r2SCAN+U gives BaVSi2O7 (space group Cmcm) a volume of 13 Å³ per atom.
DFT-r2SCAN gives cubic BaLu2O4 (space group Fd-3m, no. 227) a volume of 17 Å³ per atom.
r2SCAN+rVV10 predicts that orthorhombic Pb3TiO6 (space group Cmc21, no. 36) has a volume of 15 Å³ per atom.
r2SCAN+rVV10 gives ZrS2 (space group R-3m) a volume of 23 Å³ per atom.
DFT-r2SCAN predicts that monoclinic diniobium trioxide (Nb2O3) (space group C2/c, no. 15) has a volume of 11 Å³ per atom.
r2SCAN+rVV10 gives Ba2GaSnP (space group P21/m) a volume of 34 Å³ per atom.
DFT-r2SCAN gives monoclinic Ba2Cu2Cd2S5 (space group C2/m, no. 12) a volume of 23 Å³ per atom.
DFT-r2SCAN gives tetragonal RbCaFe4As4 (space group P4/mmm, no. 123) a volume of 21 Å³ per atom.